The (11-20) surface plane of KN$_3$ in R-3m, no. 166 (8.3 Å thick film) was studied in r²SCAN, where its electron affinity (EA) equals 0.6 eV.